First-principles data

Within HSE06+D3, a sheet of AgAuCl4 [C2/c] (1 layer) is found to have an ionization potential of 7.85 eV.